DFT results

- zincblende GeSi, Br-on-Ge substitution, ordered model, charge +1, no free-carrier scattering, 1e20 defects/cm³, 300 K, relaxation-time approximation: r2SCAN + T-matrix and Boltzmann transport (remark: this method missed its lab check on dopants that give free carriers; rough, as its electronic state depends on the k-points; the real, disordered material conducts heat much less well; rough, as an atom is too loosely held to be harmonic) phonon frequency (below which 50% of the heat is carried) 1.2 THz, phonon mean free path (below which 50% of the heat is carried) 640 nm
- corundum (aluminium oxide), Mn-on-Al substitution, charge +1, 3 unpaired electrons, no free-carrier scattering, 1e20 defects/cm³, 300 K, relaxation-time approximation: PBEsol (partly with r2SCAN force constants) + T-matrix and Boltzmann transport (remark: the same calculation in r2SCAN missed its lab check on dopants that give free carriers; the defect's scattering is probably a little low; leaves out scattering by the defect's spin or reorientation) phonon frequency (below which 50% of the heat is carried) 4.6 THz, phonon mean free path (below which 50% of the heat is carried) 50 nm
- β-Ga2O3 [C2/m], Fe on Ga's site, octahedral Ga site, charge +2, 3 unpaired electrons, no free-carrier scattering, 1e20 defects/cm³, 300 K, relaxation-time approximation: HSE06 (partly with r2SCAN force constants) + T-matrix and Boltzmann transport (remark: the same calculation in r2SCAN missed its lab check on dopants that give free carriers; the defect's scattering is probably a little low; leaves out scattering by the defect's spin or reorientation; the change in the bonds probably reaches beyond the atoms calculated) phonon frequency (below which 50% of the heat is carried) 2.1 THz, phonon mean free path (below which 50% of the heat is carried) 74 nm
- diamond cubic elemental silicon, Cl interstitial, charge +1, no free-carrier scattering, 1e20 defects/cm³, 300 K, relaxation-time approximation: HSE06 (partly with r2SCAN force constants) + T-matrix and Boltzmann transport (remark: the same calculation in r2SCAN missed its lab check on dopants that give free carriers; from a small supercell, whose images affect the defect strongly; rough, as an atom is too loosely held to be harmonic) phonon frequency (below which 50% of the heat is carried) 1.9 THz, phonon mean free path (below which 50% of the heat is carried) 1000 nm
- wurtzite AlN [P63mc], As on Al's site, charge -2, As relaxed off the site, no free-carrier scattering, 1e20 defects/cm³, 300 K, relaxation-time approximation: PBEsol (partly with r2SCAN force constants) + T-matrix and Boltzmann transport (remark: the same calculation in r2SCAN missed its lab check on dopants that give free carriers; the defect's scattering is probably a little low; from a small supercell, whose images affect the defect strongly) phonon frequency (below which 50% of the heat is carried) 4.7 THz, phonon mean free path (below which 50% of the heat is carried) 48 nm
- 3C-carborundum [No. 216], Nb-on-Si substitution, charge +1, no free-carrier scattering, 1e20 defects/cm³, 300 K, relaxation-time approximation: HSE06 (partly with r2SCAN force constants) + T-matrix and Boltzmann transport (remark: the same calculation in r2SCAN missed its lab check on dopants that give free carriers; the defect's scattering is probably a little low; may not be converged in the phonon mesh; from a small supercell, whose images affect the defect strongly) phonon frequency (below which 50% of the heat is carried) 2.2 THz, phonon mean free path (below which 50% of the heat is carried) 1700 nm
- bromellite (beryllium monoxide), B-on-Be substitution, charge +1, no free-carrier scattering, 1e20 defects/cm³, 300 K, relaxation-time approximation: PBEsol (partly with r2SCAN force constants) + T-matrix and Boltzmann transport (remark: the same calculation in r2SCAN missed its lab check on dopants that give free carriers; the defect's scattering is probably a little low) phonon frequency (below which 50% of the heat is carried) 8.3 THz, phonon mean free path (below which 50% of the heat is carried) 80 nm
- wurtzite InN [P63mc], Al on In's site, neutral, 1e20 defects/cm³, 300 K, relaxation-time approximation: r2SCAN + T-matrix and Boltzmann transport (remark: this method missed its lab check) phonon frequency (below which 50% of the heat is carried) 1.7 THz, phonon mean free path (below which 50% of the heat is carried) 370 nm
- rutile tin(IV) oxide [No. 136], Ge-on-Sn substitution, neutral, 1e20 defects/cm³, 300 K, relaxation-time approximation: PBEsol (partly with r2SCAN force constants) + T-matrix and Boltzmann transport (remark: the same calculation in r2SCAN missed its lab check) phonon frequency (below which 50% of the heat is carried) 2.8 THz, phonon mean free path (below which 50% of the heat is carried) 66 nm
- zincblende gallium monophosphide, Si-on-Ga substitution, charge +1, no free-carrier scattering, 1e20 defects/cm³, 300 K, relaxation-time approximation: r2SCAN + T-matrix and Boltzmann transport (remark: this method missed its lab check on dopants that give free carriers; the defect's scattering is probably a little low) phonon frequency (below which 50% of the heat is carried) 1.9 THz, phonon mean free path (below which 50% of the heat is carried) 720 nm
- β-trisilicon tetranitride, H-on-N substitution, 2c (on the threefold axis) N site, neutral, H relaxed off the site, 1e20 defects/cm³, 300 K, relaxation-time approximation: r2SCAN + T-matrix and Boltzmann transport (remark: this method missed its lab check; this method makes the pure crystal's conductivity far too high; rough, as an atom is too loosely held to be harmonic) phonon frequency (below which 50% of the heat is carried) 3.5 THz, phonon mean free path (below which 50% of the heat is carried) 150 nm
- zincblende indium monophosphide [No. 216], C-on-P substitution, charge -1, no free-carrier scattering, 1e20 defects/cm³, 300 K, relaxation-time approximation: HSE06 (partly with r2SCAN force constants) + T-matrix and Boltzmann transport (remark: the same calculation in r2SCAN missed its lab check on dopants that give free carriers; the defect's scattering is probably a little low) phonon frequency (below which 50% of the heat is carried) 1.4 THz, phonon mean free path (below which 50% of the heat is carried) 740 nm
- carbon (C) [No. 227], substitutional Pt dopant, charge +2, no free-carrier scattering, 1e20 defects/cm³, 300 K, relaxation-time approximation: r2SCAN + T-matrix and Boltzmann transport (remark: this method missed its lab check on dopants that give free carriers) phonon frequency (below which 50% of the heat is carried) 14 THz, phonon mean free path (below which 50% of the heat is carried) 150 nm
- IGZO (ZnInGaO4) [No. 160], Er-on-Ga substitution, ordered model, neutral, 1e20 defects/cm³, 300 K, relaxation-time approximation: HSE06 (partly with r2SCAN force constants) + T-matrix and Boltzmann transport (remark: the same calculation in r2SCAN missed its lab check; the real, disordered material conducts heat much less well) phonon frequency (below which 50% of the heat is carried) 1.5 THz, phonon mean free path (below which 50% of the heat is carried) 230 nm
- rocksalt magnesium monoxide, B-on-Mg substitution, neutral, 1 unpaired electron, B relaxed off the site, 1e20 defects/cm³, 300 K, relaxation-time approximation: r2SCAN + T-matrix and Boltzmann transport (remark: this method missed its lab check; leaves out scattering by the defect's spin or reorientation) phonon frequency (below which 50% of the heat is carried) 5.3 THz, phonon mean free path (below which 50% of the heat is carried) 33 nm
- zinc-blende AlP [F-43m], Ta on Al's site, neutral, 2 unpaired electrons, 1e20 defects/cm³, 300 K, relaxation-time approximation: r2SCAN + T-matrix and Boltzmann transport (remark: this method missed its lab check; leaves out scattering by the defect's spin or reorientation) phonon frequency (below which 50% of the heat is carried) 4.2 THz, phonon mean free path (below which 50% of the heat is carried) 57 nm
- bixbyite indium sesquioxide [No. 206], Sb-on-In substitution, S6-symmetric In site, charge +2, no free-carrier scattering, 1e20 defects/cm³, 300 K, relaxation-time approximation: PBEsol (partly with r2SCAN force constants) + T-matrix and Boltzmann transport (remark: the same calculation in r2SCAN missed its lab check on dopants that give free carriers; the defect's scattering is probably a little low) phonon frequency (below which 50% of the heat is carried) 1.5 THz, phonon mean free path (below which 50% of the heat is carried) 130 nm
- zincblende gallium monoarsenide [No. 216], H-on-As substitution, charge +2, H relaxed off the site, no free-carrier scattering, 1e20 defects/cm³, 300 K, relaxation-time approximation: r2SCAN + T-matrix and Boltzmann transport (remark: this method missed its lab check on dopants that give free carriers; the defect's scattering is probably a little low; rough, as an atom is too loosely held to be harmonic) phonon frequency (below which 50% of the heat is carried) 1.3 THz, phonon mean free path (below which 50% of the heat is carried) 58 nm
- B4 zinc monoxide, Cd-on-Zn substitution, neutral, 1e20 defects/cm³, 300 K, relaxation-time approximation: HSE06 (partly with r2SCAN force constants) + T-matrix and Boltzmann transport (remark: the same calculation in r2SCAN missed its lab check) phonon frequency (below which 50% of the heat is carried) 1.8 THz, phonon mean free path (below which 50% of the heat is carried) 120 nm
- boron nitride (BN) [No. 216], La-on-B substitution, neutral, 1e20 defects/cm³, 300 K, relaxation-time approximation: HSE06 (partly with r2SCAN force constants) + T-matrix and Boltzmann transport (remark: the same calculation in r2SCAN missed its lab check; from a small supercell, whose images affect the defect strongly) phonon frequency (below which 50% of the heat is carried) 12 THz, phonon mean free path (below which 50% of the heat is carried) 82 nm
- zincblende boron monophosphide, O-on-P substitution, neutral, 1 unpaired electron, 1e20 defects/cm³, 300 K, relaxation-time approximation: r2SCAN + T-matrix and Boltzmann transport (remark: this method missed its lab check; leaves out scattering by the defect's spin or reorientation) phonon frequency (below which 50% of the heat is carried) 4.1 THz, phonon mean free path (below which 50% of the heat is carried) 610 nm
- zincblende aluminium arsenide [No. 216], Ge-on-As substitution, charge -1, no free-carrier scattering, 1e20 defects/cm³, 300 K, relaxation-time approximation: PBEsol (partly with r2SCAN force constants) + T-matrix and Boltzmann transport (remark: the same calculation in r2SCAN missed its lab check on dopants that give free carriers; the defect's scattering is probably a little low; the change in the bonds probably reaches beyond the atoms calculated) phonon frequency (below which 50% of the heat is carried) 1.9 THz, phonon mean free path (below which 50% of the heat is carried) 380 nm
- monoclinic hafnium dioxide, Ta-on-Hf substitution, charge +1, no free-carrier scattering, 1e20 defects/cm³, 300 K, relaxation-time approximation: PBEsol (partly with r2SCAN force constants) + T-matrix and Boltzmann transport (remark: the same calculation in r2SCAN missed its lab check on dopants that give free carriers; the defect's scattering is probably a little low; the change in the bonds probably reaches beyond the atoms calculated; the host's anharmonic force constants fit less well than usual) phonon frequency (below which 50% of the heat is carried) 2.3 THz, phonon mean free path (below which 50% of the heat is carried) 42 nm